r2SCAN+rVV10//rev-vdW-DF2 run on (CH3)3CN adsorbed on Al-terminated Al3Ta(110) (remark: the same calculation in rev-vdW-DF2 missed its lab check) finished: formation energy w.r.t. CH4(g) + NH3(g) + H2(g) = 1.92 eV
DD-PBE0 run on fluorine interstitial (F_i) in amorphous Ga-Zn oxide with Ga:Zn = 1:5, fluoride site at q = -1, F–Zn bond lengths 1.93 and 1.99 Å, Fermi level at the CBM, referenced to ½F2 (remark: a learned potential made the glass; not checked against measurements; one site in one model) finished: formation energy in charge state -1 = -3.94 eV
RPBE//rev-vdW-DF2 run on CH3CHCHC adsorbed on the (010) surface of ScSi with mixed Sc/Si termination (lattice parameters c < a < b) (remark: the same calculation in rev-vdW-DF2 missed its lab check; the program warned about an electronic state) finished: ΔE_form (ref. CH4(g) and H2(g)) = 4.93 eV
r2SCAN run on interstitial hydrogen near the Si4O5N2/Si(001) heterointerface, 0.5 Å into the amorphous Si4O5N2 from interface 1, bonded to 1 Si at charge +1, bonded to 1 Si at charge -1, Fermi level at the VBM of Si, against H2 molecules (remark: one site in one model; includes a wider rearrangement of the stack; not checked against measurements) finished: defect formation energy in charge state +1 = 0.13 eV
optB88-vdW//rev-vdW-DF2 run on atomic O adsorbed on Mo(110) precovered with 5.3 C per nm², 1.12 nm² cell (remark: the same calculation in rev-vdW-DF2 missed its lab check on clean surfaces; the surface itself rearranges; the layer rearranges into a lower form than its reference) finished: ΔE_form (ref. H2O(g) and H2(g)) = -2.13 eV, weakening of adsorption relative to the clean surface (positive if weaker) = -0.22 eV
HSE06 run on N on O's site in amorphous In-Ga-Zn oxide (In:Ga:Zn = 1:4:1), at an O site originally bonded to Ga at 1.85 Å, Ga at 1.90 Å, Ga at 2.13 Å, Zn at 2.20 Å, Fermi level at the conduction band minimum, against ½N2 and ½O2 (remark: a learned potential made the glass; not checked against measurements, and a related check on crystals missed; a single hole may be bound too weakly; one site in one model) finished: formation energy in charge state 0 = 4.72 eV
HSE06 run on V_O defect in amorphous In-Ga-Zn oxide, In/Ga/Zn = 1/3/6, site-averaged (12 sites), O site coordinated by 1 Ga + 3 Zn, EF = E_CBM, reference ½O2 (remark: a learned potential made the glass; not checked against measurements; some of its traps are shallow in r2SCAN, and may ionise in a larger cell) finished: formation energy in charge state 0 = 3.76 eV
HSE06 run on interstitial O near the interface of amorphous Al2O3 on amorphous InGaZnO4, 2.3 Å into the amorphous Al2O3 from interface 1, bonded to 1 Al + 1 In + 1 O at charge +1, bonded to 2 Al + 1 In at charge -2, Fermi level at the VBM of amorphous InGaZnO4, against O2 molecules (remark: one site in one model; includes a wider rearrangement of the stack; not converged with the cell's size; not checked against measurements) finished: defect formation energy in charge state 0 = 1.04 eV, defect formation energy in charge state -2 = 4.20 eV